First-principles data

Crystal	Symmetry	System	Method	Result
tetragonal Ti2Ni2Ag	#127	Zr substituting for Ti (ZrTi), 1 in every 12 substituted	GAM	density of states within about 0.4 eV of the Fermi level 1.040 states/eV per atom
2H-VSe2	-	neutral Se self-interstitial (Se_i), supercell size: 24 atoms	PBEsol+DMFT	largest lasting moment of a d shell in the paramagnet 0.580 μB; largest instantaneous moment of a d shell 1.920 μB